crystal; symmetry; expt.; method; result
orthorhombic Nb2TaHfC4; Cmmm, No. 65; -; MS0; average DOS within approximately ±0.2 eV of the Fermi level 0.319 states/eV per atom
rhombohedral PdAg5; R32, No. 155; -; r2SCAN; formation energy from the elements -0.04 eV atom⁻¹
hexagonal In3RhIrTi3; P-6, No. 174; -; LDA; formation energy from the elements -0.55 eV atom⁻¹
rhombohedral HfZnN2; R-3m, No. 166; -; r2SCAN; lowest ω_opt(Γ) (< 0 if imaginary) 53.05 cm⁻¹
rhombohedral VAu3S3Se; R3m, No. 160; -; HSE06; "volumetric mass density 6.556 g/cm3; average nearest-neighbor distance 2.332 Å; lattice parameter a 8.458 Å; lattice constant c 10.02 Å; ⟨d_NN⟩ (Au site, 4-fold coordination) 2.484 Å"
trigonal TiZr2S3Se3; P3m1, No. 156; -; rVV10; atomic volume 23.4 A^3/atom
orthorhombic IrB2; Pmmn, No. 59; -; rMS-RPBEl; average DOS within approximately ±0.2 eV of the Fermi level 0.268 states/eV per atom
Ba2ZnO3; Immm; -; GW (G0W0@r2SCAN); computed VBM–CBM gap 3.22 eV
tetragonal AuNi5; P4/mmm, No. 123; -; r2SCAN; "volumetric mass density 11.51 g/cm3; average nearest-neighbor distance 2.460 Å; lattice parameter a 2.611 Å; lattice constant c 10.38 Å; ⟨d_NN⟩ (Au site, 12-fold coordination) 2.687 Å"
tetragonal Cu3AsSe4; I-42m, No. 121; formation enthalpy = -157.2 kJ/mol (298 K, EMF); TM; formation energy from the elements -0.04 eV atom⁻¹
CsSnI3; I4/mcm; -; PBEsol; formation energy from the elements -1.14 eV atom⁻¹
monoclinic La2H2Te2SeS; Pm, No. 6; -; rev-vdW-DF2; formation energy from the elements -1.08 eV atom⁻¹